Calculated properties

[DFT-r2SCAN] LiTcO3 in Pm-3m: largest atomic moment = 0.68 μB, magnetisation = 0.00 T, size of the spin polarisation at Fermi level = 0.0 %, lead of parallel spins over the best other order = -30 meV per magnetic atom
[DFT-r2SCAN] As2Se3 in R-3m: mean electron mass = 0.16 electron masses [observed: As2Se3 (phase not stated): electron mass = 0.36 m_e]